Calculations on interstitial H at the (011) twin boundary in MnP-type NiSi (1.51 solute atoms per nm²) with DFT (PBEsol) (remark: not checked against measurements) yield a segregation energy from the same sort of site in bulk NiSi (negative if bound) (most stable site) of -0.11 eV.